First-principles data

ZnInAlS$_{4}$ (I-4, no. 82) was studied in PET-OMAD-S (machine-learned potential), where its formation energy equals -0.84 eV atom⁻¹.
Within PBEsol, Pd$_{5}$AuIn$_{2}$ (I4/mmm, no. 139) is found to have an intrinsic resistivity at 300 K of 10.5 μΩ cm.